First-principles data

Formula & Symmetry & Method & E$_f$ [eV atom⁻¹] \\
\hline
vanadium gold arsenide V$_6$AuAs & Pm$\bar{3}$ & DFT-r2SCAN & -0.29 \\
thallium calcium bismuth fluoride TlCaBiF$_6$ & P$\bar{3}$1c & DFT-r2SCAN & -2.89 \\
SrCaMnF6 & P312 & r2SCAN+U & -3.70 \\
EuPS$_3$ & P2$_1$/c & DFT-r2SCAN & -1.29 \\
Cs$_6$Si$_2$OS$_6$ & P2$_1$/c & r2SCAN+rVV10 & -1.59 \\
Sb(SeO$_3$)F & P2$_1$/m & r2SCAN+rVV10 & -1.35 \\
Sr$_2$Mg$_{15}$In$_2$ intermetallic & R$\bar{3}$m & DFT-r2SCAN & -0.11 \\
ordered CaIn$_{0.5}$Ga$_{0.5}$ & Fm$\bar{3}$m & DFT-r2SCAN & -0.51 \\
GdScGe$_2$O$_7$ & C2 & DFT-r2SCAN & -2.77 \\
C$_7$H$_{10}$F$_6$O$_4$ & C2/c & r2SCAN+rVV10 & -0.90 \\
lanthanum iridium germanide La$_2$Ir$_3$Ge & R$\bar{3}$m & DFT-r2SCAN & -0.80 \\
Y3Fe2Co6Ni & R-3m & DFT-r2SCAN & -0.12 \\
CrMnIrAl intermetallic & F$\bar{4}$3m & DFT-r2SCAN & -0.56 \\
Pd2RhSn & P4/mmm & DFT-r2SCAN & -0.36 \\
Y$_2$NiZn$_3$ intermetallic & Pmm2 & DFT-r2SCAN & -0.41 \\
Sc$_3$MgZn$_8$ intermetallic & P3m1 & DFT-r2SCAN & -0.35 \\
calcium silver palladium fluoride CaAgPdF$_6$ & C2/c & DFT-r2SCAN & -2.29 \\
NaAu2Sb2 & C2/m & r2SCAN+rVV10 & -0.23 \\
C$_5$H$_5$ClN$_2$ & P2$_1$/c & r2SCAN+rVV10 & -0.10 \\
copper germanide Cu$_5$Ge & R32 & DFT-r2SCAN & 0.01 \\
titanium niobium tin carbide Ti$_3$NbSn$_2$C$_2$ & P3m1 & DFT-r2SCAN & -0.72 \\
Ca2MgNi4As3 & P-4m2 & DFT-r2SCAN & -0.65 \\
calcium lanthanum iodide CaLa$_2$I$_6$ & C2/m & r2SCAN+rVV10 & -1.69 \\
TiV$_2$Fe intermetallic & Immm & DFT-r2SCAN & -0.09 \\